When randomly distributed Pd_Ir substitutional defects in Ir in Fm-3m (12.0 defects per 100 lattice sites) is calculated with DFT (PBEsol), the shortest Pd–Pd distance is 2.70 Å, the shortest Pd–Ir distance is 2.68 Å and the shortest Ir–Ir distance is 2.64 Å.